First-principles data

| formula | space group | system | observed | functional | remark | result |
|---|---|---|---|---|---|---|
| InGa3Al2Sb6 | P3m1 | - | - | revPBE | - | calculated gap between filled and empty levels 0.032 eV |
| (111)-oriented L12 Co3Ta surface | - | 10.5-Å-thick slab | - | DFT (PBE) | - | density of states within about 0.2 eV of the Fermi level 1.440 states/eV per atom |
| (11-20)-oriented Cd2SeTe surface | R3m | 8.9-Å-thick slab | - | DFT (PBEsol) | - | electron affinity 4.13 eV |
| Hf2CoNiPt2Si4 | Cm | - | - | DFT (PBEsol) | - | density of states within about 0.4 eV of the Fermi level 0.563 states/eV per atom; energy of mixing from Hf2CoNi3Si4 and Hf2CoPt3Si4 in the Cm structure -5.392 meV/atom |
| (11-20)-oriented ZnMgO2 surface | R-3m | 6.0-Å-thick slab | Mg0.5Zn0.5O (alloy): band gap = 4.5 eV (film, metastable solid solution) | HSE06@PBE | - | calculated band gap 2.79 eV |
| wurtzite CdSe | P63mc | (10-10) surface, 15.2 Å film | CdSe (wurtzite, P63mc): electron affinity = 4.95 eV (300 K) | DFT (PBEsol) | - | electron affinity 4.81 eV |
| ZnCd4Te5 | Cm | neutral Te-site vacancy (VTe) (site 2 of 5), 30-atom host supercell, chemical potentials taken from the elemental phases | - | PET-OMAD-S (machine-learned potential) | - | formation energy 2.43 eV |
| Na3LiH4 | Pm-3m | - | - | DFT (PBEsol) | - | density 1.339 g/cm³; mean distance to the nearest neighbour 2.314 Å; lattice constant a 4.628 Å; mean distance from Li to its 6 nearest neighbours 2.314 Å; mean distance from Na to its 6 nearest neighbours 2.314 Å |
| CrZrCN | P3m1 | - | - | DFT (PBEsol) | - | density of states within about 0.2 eV of the Fermi level 0.766 states/eV per atom; mean Fermi velocity 2.354 10⁵ m/s; spin polarisation near the Fermi level 60.99 %; largest spin moment on one atom 1.397 μB |
| (110)-oriented Heusler InMnNi2 surface | - | 4.2-Å-thick slab | - | RPBE | - | work function 4.07 eV |
| MoSiC2 | P63mc | neutral Mo vacancy, 32-atom cell, from the pure elements | - | DFT (PBE) | doubtful: it includes the strain energy of another functional's geometry | formation energy 2.33 eV |
| Ni2GeSi | Pmn2_1 | - | - | revPBE | doubtful: it includes the strain energy of another functional's geometry | formation energy -0.36 eV per atom |
| Nb2TaCN2 | P3m1 | substitutional Bi on the Nb site (BiNb) (next to 6 N), dopant: Bi, 12.5% | - | DFT (PBE) | - | density of states within about 0.4 eV of the Fermi level 0.419 states/eV per atom |
| W2Si3Ge | Amm2 | neutral Ge vacancy, 36-atom cell | - | DFT-LDA | - | density of states within about 0.4 eV of the Fermi level 0.309 states/eV per atom |
| Nb2Ta3C5 | R-3m | - | - | DFT (PBE) | - | density of states within about 0.4 eV of the Fermi level 0.346 states/eV per atom |
| Hf2NbTaTiC5 | Imm2 | - | - | r2SCAN meta-GGA | - | density 10.69 g/cm³; mean distance to the nearest neighbour 2.228 Å; lattice constant a 3.187 Å; lattice constant b 4.514 Å; lattice constant c 15.95 Å; mean distance from Ti to its 6 nearest neighbours 2.225 Å |
| Sn2AuSb2 | P-1 | neutral native Au interstitial (Au_i), 30-atom host supercell, chemical potentials taken from the elemental phases | - | DFT (PBEsol) | - | formation energy 0.66 eV |
| ScInO3 | R3c | (11-20) surface, 5.4 Å film | - | DFT (PBEsol) | - | electron affinity 4.49 eV |
| (11-20)-oriented PbCaS2 surface | R-3m | 8.1-Å-thick slab | - | DFT (PBEsol) | - | electron affinity 2.62 eV |
| (001)-oriented orthorhombic BaCl2 surface | Pnma | 4.7-Å-thick slab | - | r2SCAN meta-GGA | - | calculated smallest direct gap 6.506 eV |
| (110)-oriented B2 AuMg surface | - | 4.7-Å-thick slab | - | PET-MAD-S 1.6 (machine-learned potential) | - | surface energy 0.97 J/m² |
| NbTiB2 | Amm2 | neutral native B interstitial (B_i), 28-atom host supercell, chemical potentials taken from the elemental phases | - | PET-MAD-S 1.6 (machine-learned potential) | - | formation energy 2.53 eV |
| W4S7Se | P3m1 | neutral antisite S on the Se sublattice (SSe), 48 atoms per supercell | - | DFT-LDA | - | calculated widest gap near the Fermi level 0.749 eV; calculated gap between filled and empty levels 0.749 eV |
| PtScMgSi | P6_3mc | - | - | DFT (PBEsol) | - | formation energy -0.77 eV per atom |
| ZnGaInO4 | R3m | substitutional N on the O site (NO) (next to 3 In and 1 Zn), 1/16 substitution | - | DFT (PBE) | - | net spin moment of the cell 1 μB; largest spin moment on one atom 0.427 μB |
| Bi2Sb2STe5 | Cm | substitutional Sn on the Sb site (SnSb) (site 1 of 2), 1/6 substitution | - | PBE0 | doubtful | net spin moment of the cell 0.500 μB; largest spin moment on one atom 0.076 μB |
| wurtzite AlP | P63mc | (11-20) surface, 7.7 Å film | - | DFT-LDA | doubtful: it includes the strain energy of another functional's geometry | surface energy 0.98 J/m² |
| B3As2Sb | Imm2 | (100) surface, 3.5 Å film | - | DFT (PBE) | doubtful: it includes the strain energy of another functional's geometry | surface energy 0.99 J/m² |
| SiO2 | - | thin (100)-oriented layer, ~10 Å thick | - | DFT (PBEsol) | - | electron affinity 4.03 eV |
| LiAgS | Cmcm | - | - | DFT (PBE) | doubtful: it includes the strain energy of another functional's geometry | formation energy -0.62 eV per atom |
| In5NP3As | Imm2 | (010) surface, 4.1 Å film | - | DFT (PBEsol) | - | surface energy 0.55 J/m² |
| (010)-oriented AlGaInN3 surface | Cm | 9.8-Å-thick slab | - | DFT-LDA | - | calculated smallest direct gap 1.347 eV |